Computed values

compound; symmetry; system; method; distance from the Cr atom to its nearest neighbour, P (charge +1) [Å]; displacement of the Cr atom from the lattice site (charge +1) [Å]; distance from the Cr atom to its nearest neighbour, P (charge 0) [Å]; displacement of the Cr atom from the lattice site (charge 0) [Å]; distance from the Cr atom to its nearest neighbour, P (charge -1) [Å]; displacement of the Cr atom from the lattice site (charge -1) [Å]
Ga3AlP4; P-43m; Cr on Al's site, an ordered alloy; HSE06; 2.33; 0.01; 2.36; 0.12; 2.40; 0.00